First-principles data

We ran DFT-LDA on CsMnNiCl₆ in P312 (remark: doubtful: it includes the strain energy of another functional's geometry) and found that its energy of formation is -1.17 eV/atom. We ran MACE-MPA-0 (machine-learned potential) on Ti2Cr2AlC3 in P63/mmc and found that its energy of formation is -0.55 eV/atom.